First-principles data

elementary step MoOCl$_{4}$* → MoOCl$_{3}$* + Cl* on Si-covered Mo(321) with 5.4 preadsorbed Si atoms per nm², 1.11 nm² cell | rev-vdW-DF2 (remark: further bonds break past the saddle) | Mo-Cl separation at the saddle point for the dissociating bond 3.00 Å | TS imaginary mode frequency with a frozen slab (absolute value) 86 cm-1 | Bader charge on the adsorbate in the transition state (net) -2.22 e | ZPE difference between transition state and initial state -0.02 eV